- Sc₈Fe₂Al (C2/m): r2SCAN meta-GGA plasma frequency 1.36 eV, rms Fermi velocity 1.57 ×10⁵ m/s, resistivity times mean free path 45.2 ×10⁻¹⁶ Ω m², lowest plasma frequency 1.31 eV, highest plasma frequency 1.46 eV, resistivity times mean free path along best axis 42.8 ×10⁻¹⁶ Ω m²